{"compound": "BiSb3Se6", "system": "atomically thin sheet", "method": "GGA-PBE", "remark": "doubtful: it includes the strain energy of another functional's geometry", "E_f [eV/atom]": -0.27}
{"compound": "cuprous sulfate", "space_group": "Fddd", "system": "atomically thin sheet, number of layers: 3", "method": "PBE0+D3(BJ)-ATM", "E_vac − E_CBM [eV]": 2.47}
{"compound": "GaP", "system": "(110) film, about 10 Å thick, with Sb for the outermost P", "method": "GGA-PBE", "remark": "doubtful", "electron work function [eV]": 3.91}
{"compound": "ScIn3Al2N6", "space_group": "Cm", "method": "r²SCAN", "remark": "doubtful", "hole effective mass (harmonic mean over directions) [m_0]": 1.132}
{"compound": "ordered Si0.5Ge0.5", "space_group": "C2/m", "system": "neutral antisite germanium on the silicon sublattice (site 3 of 3), 36-site supercell, μ_Ge at the Ge-rich limit", "method": "PET-OMAD-S (machine-learned potential)", "defect formation energy [eV]": 0.02}
{"compound": "Cs2PdI2Br4", "space_group": "I4/mmm", "method": "rev-vdW-DF2", "E_f [eV/atom]": -1.30}
{"compound": "tungsten disulphide", "system": "indium on the tungsten site in a sheet, on 1 of 12 sublattice sites", "method": "GGA-PBE", "ΔE_sub [eV]": 4.98}
{"compound": "B2 cobalt aluminide(110) slab", "space_group": "Pm-3m", "system": "slab thickness = 8.1 Å", "method": "GGA-PBE", "electron work function [eV]": 4.85}